Relaxed structures from a DFT study of Ga at the Σ3 (112)[1-10] symmetric tilt grain boundary in fcc Cu

They can include metastable forms and reference structures, such as a clean host or a free molecule. Learned potentials proposed many of the starting structures, and made any amorphous part.

A periodic cell (Cu231Ga), relaxed in r2SCAN with the first 20 atoms held:
232
Lattice="5.0567 6.1932 0 -5.0567 6.1932 0 0 0 42.5377" pbc="T T T"
Cu 0 0.061 0.922
Cu -1.264 4.151 0.874
Cu 1.264 4.15 0.874
Cu -2.528 6.254 0.922
Cu 0 6.254 0.922
Cu 2.528 6.254 0.922
Cu -1.264 10.344 0.874
Cu 1.264 10.344 0.874
Cu -2.529 3.63 40.982
Cu 0 3.63 40.982
Cu 2.529 3.63 40.982
Cu 0 9.823 40.982
Cu -3.793 5.758 41.424
Cu -1.264 5.758 41.424
Cu 1.264 5.758 41.424
Cu 3.793 5.758 41.424
Cu -1.264 1.926 42.401
Cu 1.264 1.926 42.401
Cu -1.264 8.119 42.401
Cu 1.264 8.119 42.401
Cu 0.001 2.329 2.025
Cu -2.527 8.522 2.024
Cu 0.001 8.522 2.024
Cu 2.53 8.522 2.024
Cu -3.791 6.581 2.958
Cu -1.263 6.581 2.958
Cu 1.266 6.581 2.958
Cu 3.794 6.581 2.958
Cu -2.526 4.496 3.236
Cu 0.003 4.496 3.236
Cu 2.531 4.496 3.236
Cu 0.003 10.689 3.236
Cu -1.262 2.535 4.21
Cu 1.266 2.535 4.209
Cu -1.262 8.729 4.21
Cu 1.267 8.728 4.21
Cu 0.001 0.486 5.031
Cu -2.527 6.679 5.031
Cu 0.001 6.68 5.031
Cu 2.53 6.679 5.031
Cu -1.264 4.615 5.555
Cu 1.265 4.615 5.554
Cu -1.264 10.809 5.555
Cu 1.265 10.808 5.555
Cu 0 2.581 6.396
Cu -2.528 8.774 6.396
Cu 0 8.775 6.396
Cu 2.528 8.774 6.396
Cu -3.794 6.704 7.157
Cu -1.265 6.704 7.157
Cu 1.263 6.704 7.157
Cu 3.791 6.704 7.157
Cu -2.531 4.644 7.8
Cu -0.003 4.644 7.8
Cu 2.525 4.644 7.8
Cu -0.003 10.837 7.801
Cu -1.267 2.591 8.582
Cu 1.261 2.591 8.582
Cu -1.267 8.784 8.582
Cu 1.261 8.784 8.582
Cu -0.004 0.524 9.32
Cu -2.533 6.718 9.32
Cu -0.004 6.718 9.32
Cu 2.524 6.718 9.32
Cu -3.798 4.657 10.011
Cu -1.27 4.658 10.011
Cu 1.259 4.657 10.011
Cu 3.787 4.657 10.011
Cu -0.006 2.599 10.77
Cu -2.534 8.792 10.769
Cu -0.006 8.792 10.77
Cu 2.523 8.792 10.77
Cu -3.799 6.729 11.498
Cu -1.271 6.729 11.498
Cu 1.258 6.729 11.498
Cu 3.786 6.729 11.498
Cu -2.536 4.667 12.205
Cu -0.008 4.667 12.205
Cu 2.52 4.667 12.205
Cu -0.007 10.86 12.205
Cu -1.273 2.607 12.964
Cu 1.256 2.607 12.963
Cu -1.272 8.8 12.963
Cu 1.256 8.8 12.964
Cu -0.008 0.546 13.68
Cu -2.538 6.739 13.68
Cu -0.01 6.739 13.68
Cu 2.519 6.739 13.68
Cu -3.802 4.675 14.392
Cu -1.275 4.675 14.392
Cu 1.254 4.675 14.39
Cu 3.783 4.675 14.39
Cu -0.01 2.615 15.168
Cu -2.539 8.808 15.167
Cu -0.011 8.808 15.168
Cu 2.518 8.808 15.171
Cu -3.803 6.752 15.86
Cu -1.277 6.752 15.86
Cu 1.252 6.752 15.858
Cu 3.782 6.752 15.858
Cu -2.541 4.683 16.569
Cu -0.013 4.683 16.565
Cu 2.516 4.683 16.562
Cu -0.012 10.876 16.565
Cu -1.277 2.626 17.395
Cu 1.252 2.626 17.392
Cu -1.279 8.82 17.392
Cu 1.249 8.819 17.395
Cu -0.012 0.576 18.021
Cu -2.543 6.771 18.026
Cu -0.017 6.77 18.021
Cu 2.514 6.769 18.019
Cu -3.808 4.695 18.729
Cu -1.276 4.694 18.729
Cu 1.251 4.691 18.723
Cu 3.778 4.691 18.724
Cu -0.013 2.67 19.693
Cu -2.543 8.863 19.694
Cu -0.017 8.864 19.692
Cu 2.513 8.867 19.689
Cu 1.234 6.731 20.136
Cu 3.79 6.733 20.137
Cu -3.805 6.733 20.152
Cu -1.285 6.732 20.152
Cu -1.284 4.381 21.118
Cu 1.236 4.361 21.118
Cu -1.268 10.556 21.117
Cu 1.253 10.575 21.119
Cu 1.255 2.144 22.12
Cu -1.263 2.162 22.097
Cu -1.285 8.338 22.12
Cu 1.233 8.355 22.096
Cu -0.002 0.04 22.21
Cu -2.545 6.232 22.209
Cu -0.031 6.233 22.209
Ga 2.512 6.244 22.206
Cu 2.512 3.947 23.302
Cu -2.543 3.955 23.289
Cu -0.021 3.951 23.295
Cu -0.01 10.144 23.296
Cu -3.804 5.886 24.252
Cu -1.283 5.886 24.252
Cu 1.241 5.883 24.264
Cu 3.785 5.884 24.264
Cu -0.008 1.784 24.496
Cu -2.542 7.976 24.499
Cu -0.018 7.977 24.497
Cu 2.515 7.983 24.505
Cu -1.279 3.735 25.485
Cu 1.25 3.731 25.492
Cu -1.278 9.924 25.492
Cu 1.251 9.928 25.485
Cu -2.542 5.779 26.322
Cu -0.018 5.778 26.324
Cu 2.515 5.776 26.327
Cu -0.009 11.971 26.324
Cu -1.274 1.651 26.823
Cu 1.254 1.651 26.831
Cu -1.277 7.844 26.831
Cu 1.252 7.844 26.823
Cu -2.54 3.682 27.675
Cu -0.013 3.683 27.677
Cu 2.517 3.682 27.682
Cu -0.011 9.875 27.677
Cu -3.802 5.754 28.445
Cu -1.276 5.754 28.445
Cu 1.252 5.755 28.444
Cu 3.783 5.755 28.444
Cu -0.009 1.624 29.078
Cu -2.537 7.816 29.082
Cu -0.008 7.816 29.079
Cu 2.52 7.817 29.076
Cu -1.274 3.676 29.863
Cu 1.254 3.677 29.865
Cu -1.272 9.87 29.865
Cu 1.256 9.87 29.864
Cu -2.537 5.746 30.605
Cu -0.008 5.746 30.604
Cu 2.52 5.747 30.603
Cu -0.008 11.939 30.604
Cu -1.271 1.615 31.293
Cu 1.257 1.615 31.294
Cu -1.271 7.808 31.294
Cu 1.258 7.808 31.293
Cu -2.535 3.675 32.052
Cu -0.008 3.675 32.053
Cu 2.522 3.675 32.052
Cu -0.006 9.868 32.053
Cu -3.799 5.74 32.782
Cu -1.27 5.74 32.783
Cu 1.258 5.74 32.782
Cu 3.786 5.74 32.782
Cu -0.005 1.611 33.489
Cu -2.533 7.804 33.489
Cu -0.005 7.804 33.489
Cu 2.524 7.804 33.489
Cu -1.269 3.673 34.246
Cu 1.26 3.673 34.246
Cu -1.269 9.866 34.246
Cu 1.26 9.866 34.246
Cu -2.532 5.736 34.964
Cu -0.004 5.736 34.964
Cu 2.525 5.736 34.964
Cu -0.004 11.929 34.964
Cu -1.267 1.609 35.676
Cu 1.261 1.609 35.676
Cu -1.267 7.802 35.676
Cu 1.261 7.802 35.675
Cu -2.531 3.671 36.452
Cu -0.003 3.671 36.451
Cu 2.526 3.671 36.452
Cu -0.002 9.864 36.451
Cu -3.794 5.729 37.143
Cu -1.266 5.729 37.143
Cu 1.262 5.729 37.143
Cu 3.791 5.73 37.143
Cu -0.001 1.608 37.851
Cu -2.529 7.801 37.851
Cu -0.001 7.801 37.851
Cu 2.528 7.801 37.851
Cu -1.265 3.668 38.678
Cu 1.264 3.668 38.678
Cu -1.264 9.861 38.678
Cu 1.264 9.861 38.678
Cu -2.528 5.72 39.306
Cu 0 5.72 39.306
Cu 2.528 5.72 39.306
Cu 0 11.913 39.306
Cu -1.263 1.606 40.012
Cu 1.265 1.606 40.012
Cu -1.263 7.799 40.012
Cu 1.265 7.8 40.012

A periodic cell (Cu231Ga), relaxed in r2SCAN with the first 20 atoms held:
232
Lattice="5.0567 6.1932 0 -5.0567 6.1932 0 0 0 42.5377" pbc="T T T"
Cu 0 0.061 0.922
Cu -1.264 4.151 0.874
Cu 1.264 4.15 0.874
Cu -2.528 6.254 0.922
Cu 0 6.254 0.922
Cu 2.528 6.254 0.922
Cu -1.264 10.344 0.874
Cu 1.264 10.344 0.874
Cu -2.529 3.63 40.982
Cu 0 3.63 40.982
Cu 2.529 3.63 40.982
Cu 0 9.823 40.982
Cu -3.793 5.758 41.424
Cu -1.264 5.758 41.424
Cu 1.264 5.758 41.424
Cu 3.793 5.758 41.424
Cu -1.264 1.926 42.401
Cu 1.264 1.926 42.401
Cu -1.264 8.119 42.401
Cu 1.264 8.119 42.401
Cu 0.001 2.33 2.024
Cu -2.527 8.524 2.024
Cu 0.001 8.524 2.024
Cu 2.53 8.524 2.024
Cu -3.791 6.585 2.959
Cu -1.263 6.585 2.959
Cu 1.266 6.585 2.959
Cu 3.794 6.585 2.959
Cu -2.525 4.499 3.233
Cu 0.003 4.5 3.234
Cu 2.531 4.499 3.233
Cu 0.003 10.693 3.233
Cu -1.262 2.541 4.209
Cu 1.267 2.541 4.209
Cu -1.262 8.735 4.209
Cu 1.267 8.735 4.209
Cu 0.002 0.495 5.031
Cu -2.527 6.689 5.031
Cu 0.001 6.688 5.031
Cu 2.53 6.689 5.031
Cu -1.263 4.624 5.552
Cu 1.265 4.624 5.552
Cu -1.263 10.818 5.552
Cu 1.265 10.817 5.552
Cu 0.001 2.592 6.396
Cu -2.528 8.785 6.396
Cu 0 8.785 6.396
Cu 2.529 8.785 6.396
Cu -3.793 6.717 7.158
Cu -1.265 6.716 7.158
Cu 1.263 6.716 7.157
Cu 3.792 6.717 7.157
Cu -2.531 4.657 7.799
Cu -0.002 4.657 7.798
Cu 2.526 4.657 7.799
Cu -0.002 10.85 7.798
Cu -1.266 2.605 8.582
Cu 1.262 2.605 8.583
Cu -1.267 8.799 8.583
Cu 1.261 8.798 8.582
Cu -0.004 0.539 9.319
Cu -2.532 6.733 9.32
Cu -0.003 6.733 9.319
Cu 2.525 6.732 9.319
Cu -3.798 4.673 10.01
Cu -1.268 4.673 10.01
Cu 1.26 4.673 10.011
Cu 3.787 4.673 10.011
Cu -0.004 2.615 10.77
Cu -2.533 8.808 10.773
Cu -0.005 8.809 10.77
Cu 2.524 8.808 10.768
Cu -3.799 6.746 11.498
Cu -1.269 6.746 11.498
Cu 1.259 6.747 11.498
Cu 3.786 6.747 11.498
Cu -2.535 4.684 12.201
Cu -0.006 4.684 12.206
Cu 2.522 4.685 12.207
Cu -0.008 10.878 12.206
Cu -1.272 2.626 12.961
Cu 1.256 2.625 12.967
Cu -1.27 8.819 12.967
Cu 1.258 8.82 12.961
Cu -0.01 0.566 13.679
Cu -2.536 6.758 13.677
Cu -0.005 6.759 13.68
Cu 2.52 6.758 13.681
Cu -3.802 4.696 14.389
Cu -1.273 4.696 14.389
Cu 1.255 4.697 14.395
Cu 3.784 4.697 14.396
Cu -0.014 2.635 15.167
Cu -2.538 8.835 15.167
Cu -0.005 8.829 15.168
Cu 2.518 8.826 15.162
Cu -3.81 6.772 15.851
Cu -1.268 6.772 15.851
Cu 1.257 6.772 15.864
Cu 3.78 6.772 15.864
Cu -2.54 4.682 16.562
Cu -0.007 4.697 16.57
Cu 2.517 4.704 16.577
Cu -0.015 10.889 16.571
Cu -1.28 2.634 17.397
Cu 1.242 2.651 17.399
Cu -1.267 8.845 17.4
Cu 1.255 8.828 17.397
Cu -0.029 0.584 18.039
Ga -2.54 6.779 18.043
Cu 0.005 6.778 18.039
Cu 2.517 6.779 18.04
Cu -3.817 4.678 18.747
Cu -1.263 4.678 18.747
Cu 1.257 4.698 18.746
Cu 3.778 4.698 18.747
Cu -0.016 2.675 19.726
Cu -2.539 8.882 19.743
Cu -0.007 8.869 19.725
Cu 2.517 8.864 19.715
Cu -3.816 6.731 20.18
Cu -1.264 6.732 20.18
Cu 1.257 6.733 20.17
Cu 3.776 6.732 20.17
Cu -1.279 4.381 21.145
Cu 1.248 4.387 21.141
Cu -1.274 10.58 21.141
Cu 1.254 10.574 21.145
Cu -1.278 2.15 22.128
Cu 1.251 2.152 22.128
Cu -1.277 8.345 22.128
Cu 1.251 8.343 22.129
Cu -0.015 0.047 22.223
Cu -2.541 6.243 22.223
Cu -0.011 6.241 22.223
Cu 2.516 6.241 22.221
Cu -2.542 3.958 23.302
Cu -0.014 3.958 23.302
Cu 2.514 3.96 23.299
Cu -0.014 10.151 23.302
Cu -3.807 5.887 24.254
Cu -1.278 5.887 24.254
Cu 1.251 5.887 24.255
Cu 3.778 5.887 24.255
Cu -0.015 1.782 24.494
Cu -2.543 7.977 24.495
Cu -0.015 7.976 24.494
Cu 2.513 7.976 24.495
Cu -1.279 3.731 25.488
Cu 1.25 3.731 25.487
Cu -1.279 9.925 25.487
Cu 1.249 9.925 25.488
Cu -2.542 5.776 26.321
Cu -0.014 5.775 26.321
Cu 2.514 5.775 26.321
Cu -0.014 11.968 26.321
Cu -1.277 1.649 26.825
Cu 1.251 1.649 26.825
Cu -1.277 7.843 26.825
Cu 1.251 7.842 26.825
Cu -2.541 3.68 27.676
Cu -0.013 3.68 27.676
Cu 2.515 3.68 27.675
Cu -0.013 9.873 27.676
Cu -3.804 5.753 28.442
Cu -1.276 5.753 28.442
Cu 1.252 5.753 28.442
Cu 3.781 5.753 28.442
Cu -0.01 1.622 29.078
Cu -2.538 7.815 29.078
Cu -0.01 7.815 29.078
Cu 2.518 7.815 29.078
Cu -1.274 3.676 29.863
Cu 1.254 3.676 29.863
Cu -1.275 9.869 29.862
Cu 1.254 9.869 29.863
Cu -2.537 5.745 30.603
Cu -0.009 5.745 30.603
Cu 2.519 5.745 30.603
Cu -0.009 11.938 30.603
Cu -1.272 1.614 31.293
Cu 1.256 1.614 31.292
Cu -1.272 7.807 31.292
Cu 1.256 7.807 31.293
Cu -2.536 3.674 32.051
Cu -0.007 3.674 32.051
Cu 2.521 3.674 32.051
Cu -0.008 9.867 32.051
Cu -3.799 5.739 32.781
Cu -1.271 5.739 32.781
Cu 1.258 5.739 32.781
Cu 3.786 5.739 32.781
Cu -0.005 1.61 33.488
Cu -2.534 7.804 33.488
Cu -0.006 7.803 33.488
Cu 2.523 7.804 33.488
Cu -1.269 3.672 34.245
Cu 1.259 3.672 34.245
Cu -1.269 9.865 34.245
Cu 1.259 9.865 34.245
Cu -2.533 5.735 34.963
Cu -0.004 5.735 34.963
Cu 2.524 5.735 34.963
Cu -0.004 11.929 34.963
Cu -1.267 1.609 35.675
Cu 1.261 1.609 35.675
Cu -1.268 7.802 35.675
Cu 1.261 7.802 35.675
Cu -2.531 3.671 36.45
Cu -0.003 3.671 36.451
Cu 2.525 3.671 36.451
Cu -0.003 9.864 36.451
Cu -3.795 5.729 37.142
Cu -1.266 5.729 37.142
Cu 1.262 5.729 37.142
Cu 3.79 5.729 37.142
Cu -0.001 1.607 37.851
Cu -2.53 7.801 37.851
Cu -0.001 7.801 37.851
Cu 2.527 7.801 37.85
Cu -1.265 3.668 38.678
Cu 1.263 3.667 38.678
Cu -1.265 9.861 38.678
Cu 1.264 9.861 38.678
Cu -2.529 5.72 39.306
Cu 0 5.72 39.305
Cu 2.528 5.72 39.305
Cu 0 11.913 39.305
Cu -1.263 1.606 40.012
Cu 1.265 1.606 40.012
Cu -1.263 7.799 40.012
Cu 1.265 7.799 40.012

A periodic cell (Cu231Ga), relaxed in r2SCAN with the first 20 atoms held:
232
Lattice="5.0567 6.1932 0 -5.0567 6.1932 0 0 0 42.5377" pbc="T T T"
Cu 0 0.061 0.922
Cu -1.264 4.151 0.874
Cu 1.264 4.15 0.874
Cu -2.528 6.254 0.922
Cu 0 6.254 0.922
Cu 2.528 6.254 0.922
Cu -1.264 10.344 0.874
Cu 1.264 10.344 0.874
Cu -2.529 3.63 40.982
Cu 0 3.63 40.982
Cu 2.529 3.63 40.982
Cu 0 9.823 40.982
Cu -3.793 5.758 41.424
Cu -1.264 5.758 41.424
Cu 1.264 5.758 41.424
Cu 3.793 5.758 41.424
Cu -1.264 1.926 42.401
Cu 1.264 1.926 42.401
Cu -1.264 8.119 42.401
Cu 1.264 8.119 42.401
Cu 0.001 2.328 2.024
Cu -2.527 8.521 2.024
Cu 0.001 8.521 2.025
Cu 2.53 8.521 2.024
Cu -3.791 6.578 2.957
Cu -1.263 6.578 2.957
Cu 1.265 6.578 2.957
Cu 3.794 6.578 2.957
Cu -2.526 4.493 3.239
Cu 0.003 4.493 3.238
Cu 2.531 4.493 3.239
Cu 0.002 10.686 3.239
Cu -1.262 2.53 4.21
Cu 1.266 2.53 4.21
Cu -1.262 8.723 4.21
Cu 1.266 8.723 4.21
Cu 0.001 0.478 5.03
Cu -2.528 6.672 5.03
Cu 0.001 6.672 5.03
Cu 2.529 6.672 5.03
Cu -1.264 4.607 5.557
Cu 1.264 4.607 5.557
Cu -1.264 10.801 5.557
Cu 1.264 10.801 5.557
Cu 0 2.572 6.397
Cu -2.529 8.765 6.396
Cu 0 8.765 6.397
Cu 2.528 8.765 6.397
Cu -3.795 6.694 7.157
Cu -1.266 6.694 7.157
Cu 1.262 6.694 7.157
Cu 3.791 6.694 7.157
Cu -2.532 4.633 7.802
Cu -0.004 4.633 7.802
Cu 2.525 4.633 7.802
Cu -0.004 10.826 7.802
Cu -1.268 2.579 8.582
Cu 1.26 2.579 8.582
Cu -1.268 8.772 8.582
Cu 1.26 8.772 8.582
Cu -0.005 0.512 9.32
Cu -2.534 6.705 9.32
Cu -0.005 6.705 9.32
Cu 2.523 6.705 9.32
Cu -1.271 4.644 10.012
Cu 1.258 4.644 10.012
Cu 3.786 4.644 10.013
Cu 1.258 10.837 10.012
Cu -0.007 2.584 10.77
Cu -2.535 8.777 10.77
Cu -0.006 8.777 10.77
Cu 2.522 8.778 10.77
Cu -3.8 6.714 11.499
Cu -1.272 6.714 11.499
Cu 1.257 6.714 11.499
Cu 3.785 6.714 11.499
Cu -2.537 4.651 12.206
Cu -0.009 4.651 12.206
Cu 2.519 4.651 12.206
Cu -0.009 10.844 12.206
Cu -1.274 2.59 12.964
Cu 1.255 2.59 12.963
Cu -1.273 8.783 12.963
Cu 1.255 8.783 12.964
Cu -0.01 0.527 13.681
Cu -2.539 6.721 13.681
Cu -0.01 6.721 13.681
Cu 2.518 6.721 13.682
Cu -1.276 4.656 14.392
Cu 1.252 4.656 14.391
Cu 3.782 4.656 14.391
Cu 1.253 10.849 14.392
Cu -0.012 2.595 15.168
Cu -2.54 8.788 15.167
Cu -0.012 8.788 15.169
Cu 2.516 8.788 15.17
Cu -3.805 6.731 15.86
Cu -1.278 6.73 15.86
Cu 1.251 6.731 15.861
Cu 3.78 6.731 15.861
Cu -2.542 4.66 16.568
Cu -0.015 4.661 16.566
Cu 2.515 4.661 16.563
Cu -0.013 10.854 16.567
Cu -1.278 2.602 17.395
Cu 1.25 2.602 17.392
Cu -1.279 8.795 17.392
Cu 1.249 8.795 17.395
Cu -0.015 0.551 18.024
Cu -2.544 6.743 18.023
Cu -0.017 6.745 18.024
Cu 2.513 6.746 18.023
Cu -3.808 4.665 18.73
Cu -1.279 4.665 18.73
Cu 1.251 4.668 18.722
Cu 3.775 4.667 18.722
Cu -0.017 2.641 19.697
Cu -2.545 8.834 19.69
Cu -0.016 8.835 19.697
Cu 2.512 8.835 19.695
Cu -3.809 6.702 20.145
Cu -1.283 6.702 20.145
Cu 1.246 6.709 20.145
Cu 3.775 6.708 20.145
Cu -1.286 4.343 21.12
Cu 1.232 4.353 21.103
Cu -1.268 10.547 21.104
Cu 1.251 10.537 21.121
Cu -1.282 2.119 22.126
Cu 1.238 2.113 22.103
Cu -1.269 8.308 22.101
Cu 1.251 8.312 22.125
Cu -0.014 0.018 22.192
Cu -2.546 6.207 22.192
Cu -0.022 6.211 22.191
Cu 2.51 6.218 22.187
Cu -2.545 3.941 23.291
Cu -0.034 3.939 23.291
Ga 2.512 3.918 23.289
Cu 0.002 10.132 23.292
Cu -3.808 5.885 24.232
Cu -1.281 5.885 24.233
Cu 1.243 5.895 24.237
Cu 3.781 5.896 24.237
Cu -0.017 1.779 24.516
Cu -2.543 7.956 24.548
Cu -0.011 7.972 24.519
Cu 2.514 7.981 24.511
Cu 1.24 3.747 25.507
Cu -1.281 3.751 25.49
Cu -1.271 9.941 25.507
Cu 1.252 9.944 25.491
Cu -2.543 5.809 26.312
Cu -0.018 5.806 26.312
Cu 2.515 5.81 26.316
Cu -0.01 12 26.311
Cu -1.275 1.678 26.838
Cu 1.253 7.871 26.838
Cu 1.252 1.676 26.853
Cu -1.274 7.869 26.852
Cu -2.54 3.713 27.678
Cu -0.015 3.713 27.684
Cu 2.517 3.711 27.687
Cu -0.008 9.906 27.684
Cu -3.802 5.783 28.443
Cu -1.276 5.783 28.443
Cu 1.252 5.783 28.439
Cu 3.784 5.782 28.439
Cu -0.01 1.65 29.088
Cu -2.537 7.843 29.094
Cu -0.007 7.843 29.088
Cu 2.52 7.843 29.084
Cu -1.275 3.703 29.868
Cu 1.254 3.704 29.869
Cu -1.272 9.897 29.869
Cu 1.257 9.897 29.868
Cu -2.536 5.77 30.607
Cu -0.008 5.77 30.605
Cu 2.52 5.77 30.601
Cu -0.008 11.964 30.605
Cu -1.272 1.638 31.298
Cu 1.257 1.638 31.3
Cu -1.27 7.831 31.299
Cu 1.258 7.831 31.298
Cu -2.535 3.697 32.056
Cu -0.008 3.697 32.056
Cu 2.522 3.697 32.055
Cu -0.006 9.89 32.056
Cu -3.799 5.76 32.784
Cu -1.27 5.76 32.784
Cu 1.259 5.76 32.783
Cu 3.786 5.76 32.783
Cu -0.005 1.63 33.493
Cu -2.533 7.823 33.492
Cu -0.005 7.823 33.493
Cu 2.523 7.823 33.492
Cu -1.269 3.69 34.249
Cu 1.26 3.69 34.248
Cu -1.269 9.883 34.248
Cu 1.26 9.883 34.249
Cu -2.532 5.751 34.966
Cu -0.003 5.751 34.965
Cu 2.525 5.751 34.965
Cu -0.004 11.944 34.965
Cu -1.267 1.622 35.678
Cu 1.262 1.623 35.678
Cu -1.267 7.816 35.678
Cu 1.261 7.816 35.678
Cu -2.531 3.683 36.454
Cu -0.002 3.683 36.453
Cu 2.526 3.683 36.453
Cu -0.003 9.876 36.453
Cu -3.794 5.739 37.144
Cu -1.266 5.739 37.143
Cu 1.262 5.739 37.143
Cu 3.791 5.74 37.144
Cu -0.001 1.616 37.852
Cu -2.529 7.809 37.852
Cu -0.001 7.809 37.852
Cu 2.528 7.809 37.852
Cu -1.265 3.673 38.68
Cu 1.264 3.674 38.679
Cu -1.265 9.867 38.679
Cu 1.264 9.867 38.68
Cu -2.528 5.725 39.306
Cu 0 5.725 39.306
Cu 2.528 5.725 39.306
Cu 0 11.918 39.306
Cu -1.263 1.609 40.012
Cu 1.265 1.609 40.012
Cu -1.263 7.802 40.012
Cu 1.265 7.802 40.012
